{"compound": "InGaZnO₄ (amorphous, quench rate = 270 K/ps)", "system": "O atom (bonded to 1 In and 2 Ga; 3.56 Å from the defect) at interstitial H (charge +1; as a hydroxyl; nearest metals Zn at 2.6 Å, Zn at 2.6 Å, Zn at 2.7 Å, In at 2.9 Å and Ga at 3.1 Å)", "method": "LAK on r²SCAN geometries", "remark": "such values missed their lab check; a learned potential made the glass", "NQCC C_Q for ¹⁷O [MHz]": 4.96}
{"compound": "α-cristobalite SiO2(101) with 4.9 single silanols per nm²", "system": "reaction O-Mo(NtBu)2(NMe2)* → O-MoH(NtBu)2* + MeN=CH2 (β-hydride elimination; following O-H* + Mo(NtBu)2(NMe2)2 → O-Mo(NtBu)2(NMe2)* + HNMe2; the grafted Mo is bonded to one O of the surface), 1.63 nm² cell", "method": "r²SCAN+rVV10", "Bader charge on the reacting Mo atom in the transition state [e]": 2.24, "Bader charge on the reacting C atom in the transition state [e]": 0.71, "Bader charge on the reacting N atom in the transition state [e]": -1.29, "Bader charge on the reacting H atom in the transition state [e]": -0.36}